DFT results

At the hybrid DFT (HSE06) level, a neutral vacancy on the antimony sublattice (V_Sb) (site 1 of 2) in La8Sb5Te [I-4] (relative to the pure elements, supercell of 28 atoms) (remark: doubtful: it includes the strain energy of another functional's geometry) shows a formation energy of 4.05 eV. At the MS1 level, a neutral indium-on-palladium antisite (In_Pd) (site 1 of 2) in InAu12Pd3 [P4/mmm] (relative to the pure elements, supercell of 32 atoms) (remark: doubtful: it includes the strain energy of another functional's geometry) shows a formation energy of -0.43 eV. At the DFT (r2SCAN) level, a neutral strontium-on-tin antisite (Sr_Sn) in Sn3Zn6Sr2 [P31m] (relative to the pure elements, supercell of 33 atoms) (remark: doubtful: it includes the strain energy of another functional's geometry) shows a formation energy of 1.35 eV. According to rVV10, a neutral vacancy on the zinc sublattice (V_Zn) in ZnSrC2N4 [P21/m] (relative to the pure elements, supercell of 32 atoms) (remark: doubtful: it includes the strain energy of another functional's geometry) has a formation energy of 4.37 eV. At the DFT-LDA level, a neutral zinc-on-indium antisite (Zn_In) in In2ZnMg5 [C2/m] (relative to the pure elements, supercell of 32 atoms) (remark: doubtful: it includes the strain energy of another functional's geometry) shows a formation energy of 0.43 eV. At the PET-OMat-S (machine-learned potential) level, a neutral Cu interstitial in MoBr3 [Pmmn] (32-atom cell, Br-rich) (remark: doubtful: it includes the strain energy of another functional's geometry) shows a formation energy of 1.25 eV. At the BEEF-vdW level, a neutral vacancy on the hafnium sublattice (V_Hf) (next to 6 C) in AlHf3CN [P-3m1] (relative to the pure elements, supercell of 48 atoms) (remark: doubtful: it includes the strain energy of another functional's geometry) shows a formation energy of 7.47 eV. According to hybrid DFT (HSE06), a neutral vacancy on the copper sublattice (V_Cu) in CuLaCaSSe2 [Cmcm] (relative to the pure elements, supercell of 36 atoms) (remark: doubtful: it includes the strain energy of another functional's geometry) has a formation energy of 1.75 eV. At the r2SCAN+D3(BJ)-ATM level, a neutral vacancy on the sulfur sublattice (V_S) in Sn2Hf3S2Se8 [P-3m1] (relative to the pure elements, supercell of 45 atoms) (remark: doubtful: it includes the strain energy of another functional's geometry) shows a formation energy of 1.69 eV. At the r2SCAN-L level, a neutral vacancy on the antimony sublattice (V_Sb) in Zn2Ca5Sb [Fmmm] (relative to the pure elements, supercell of 32 atoms) (remark: doubtful: it includes the strain energy of another functional's geometry) shows a formation energy of 3.13 eV. According to SCAN+rVV10, a neutral vacancy on the silver sublattice (V_Ag) in AgLaCaSe3 [P21/m] (relative to the pure elements, supercell of 24 atoms) (remark: doubtful: it includes the strain energy of another functional's geometry) has a formation energy of 0.93 eV. According to MACE-MPA-0 (machine-learned potential), a neutral vacancy on the oxygen sublattice (V_O) (site 2 of 3) in Ta2O5 (ditantalum pentoxide) [Cmmm] (in the tantalum-rich limit, using a cell of 28 atoms) has a formation energy of 1.41 eV. At the DFT (PBEsol) level, a neutral Cu vacancy in Ba2MgCu2 [P4/mbm] (40-atom cell, from the pure elements) (remark: doubtful: the cells may differ in a second way, such as a distortion that only some of them made, so their differences needn't come from the stated change) shows a formation energy of -0.18 eV. According to DFT (PBEsol), a neutral vacancy on the cesium sublattice (V_Cs) (next to 1 As) in Cs4AsI [R-3m] (relative to the pure elements, supercell of 24 atoms) has a formation energy of 0.95 eV. According to r2SCAN+D3(BJ)+SOC, a neutral Te vacancy (site 2 of 2) in Y6Si2AsTe3 [P-1] (36-atom cell, from the pure elements) (remark: doubtful: it includes the strain energy of another functional's geometry) has a formation energy of 4.47 eV. According to rev-vdW-DF2, a neutral vacancy on the titanium sublattice (V_Ti) in Ti2Hf2C3N [R-3m] (relative to the pure elements, supercell of 32 atoms) (remark: doubtful: it includes the strain energy of another functional's geometry) has a formation energy of 7.05 eV.